NiPdZn2 (P4/mmm) by r2SCAN => intraband plasma energy at the r2SCAN level 6.65 eV, r2SCAN resistivity of a square wire of width 8 nm at room temperature 13.2 μΩ cm, ρ<sub>ph</sub>(77 K) from Ziman's formula with r2SCAN 0.80 μΩ cm, Drude relaxation time at room temperature (r2SCAN) 24.0 fs, ratio of the resistivity along the least conductive direction to that along the most conductive 1.47, minimum eigenvalue of the electron-phonon resistivity tensor ρ<sub>e</sub>-ph at room temperature 3.62 μΩ cm
Ag1 S2 Y1 (R-3m) by r²SCAN+rVV10 => magnetic moment per atom 0.00 μB per atom
Rb2SeCl6 (Fm-3m) by LDA => inverse absorption coefficient α⁻¹ at 30.4 nm from time-dependent density functional theory 98.6 nm, inverse absorption coefficient α⁻¹ at 58.4 nm from time-dependent density functional theory 8.1 nm, R(30.4 nm) from TDDFT 0.50 %, R(58.4 nm) from TDDFT 15.2 %, α⁻¹(30.4 nm)/α⁻¹(58.4 nm) 12.2
beta-SnSe by r²SCAN+rVV10 => magnetic moment per atom 0.00 μB per atom
Br1 Cd1 N1 O3 (P1) by r²SCAN+rVV10 => calculated density 4.43 g cm⁻³, formation energy with respect to competing phases 37 meV atom⁻¹, cohesive energy per atom 3.39 eV/atom
Li2AgBiSe3 (R3m) by G0W0 with spin-orbit coupling => calculated E<sub>g</sub> 0.68 eV
Li2 O4 Pb1 Si1 (Pmn2<sub>1</sub>) by r²SCAN, for one domain at 0 K => abs(d<sub>33</sub>) 5.1 pC/N
C1 Cl2 Ti2 (R-3m) by r²SCAN+rVV10 => magnetic moment per atom 0.00 μB per atom
D022 TiAl3 (I4/mmm) by r2SCAN => r2SCAN resistivity of a square wire of width 8 nm at room temperature 26.9 μΩ cm
NiAs-type VP by a learned potential, quasi-harmonic to first order, on a structure that the potential relaxed and DFT didn't => direction-averaged linear CTE at room temperature (MLIP) 8.6 10⁻⁶/K, mean linear thermal expansion coefficient from 300 to 1000 K predicted by a machine-learning potential 9.7 10⁻⁶/K, Grüneisen γ (300 K, ML potential) 1.53, thermal pressure coefficient αK_T at room temperature (MLIP) 4.00 MPa/K, linear thermal expansion coefficient along the a axis at room temperature from a machine-learning potential 11.5 10⁻⁶/K, MLIP-predicted axial thermal expansion coefficient α<sub>b</sub> at room temperature 11.5 10⁻⁶/K
CaSc2S4 (C2/m), temperature: 300 by Boltzmann equation in PET-MAD, on a structure that the potential relaxed and DFT didn't => orientationally averaged κ<sub>ph</sub> at room temperature from the BTE with MLIP force constants 6.18 W m⁻¹ K⁻¹, lattice thermal conductivity along the most conductive direction at room temperature from the Boltzmann transport equation with a machine-learned potential 8.32 W m⁻¹ K⁻¹, lowest directional lattice thermal conductivity at room temperature from the Boltzmann transport equation with a machine-learning interatomic potential 4.13 W m⁻¹ K⁻¹, lattice thermal conductivity anisotropy ratio κ<sub>max</sub>/κ<sub>min</sub> at room temperature (BTE, machine-learned potential) 2.02, κ<sub>L</sub>,avg (300 K, isotopically pure, BTE, MLIP) 6.23 W m⁻¹ K⁻¹, average phonon linewidth-to-frequency ratio at room temperature from the Boltzmann transport equation with a machine-learned interatomic potential 1.3 %
As1 Li1 Se2 (Cc) by r2SCAN (remark: without LO-TO splitting) => maximum zone-center phonon frequency (no LO-TO splitting) 282 1/cm
Pb4TeBr6 (Imm2) by r²SCAN+rVV10 => volume 30.7 Å³ per atom
Al1 Hf1 Zn1 (Imma) by r2SCAN => calculated density 9.08 g cm⁻³, formation energy with respect to competing phases -5 meV atom⁻¹, cohesive energy per atom 4.24 eV/atom, density of states at the Fermi level 0.60 per eV per atom
Sc2MgIn (Fm-3m) by r2SCAN => calculated density 4.26 g cm⁻³, formation energy with respect to competing phases 2 meV atom⁻¹, cohesive energy per atom 3.39 eV/atom, density of states at the Fermi level 0.72 per eV per atom
In1 Sc2 Zr1 (P4/mmm), compare: mixture by RPBE against the same mixture => RPBE reaction energy for formation from the competing phases 44 meV atom⁻¹